AlCoH2O4 (space group No. 8) by MACE-MPA-0 (machine-learned potential) (remark: doubtful: it includes the strain energy of another functional's geometry) -> mixing enthalpy with respect to Cmc21 HCoO2 and Cmc21 HAlO2 6.370 meV per atom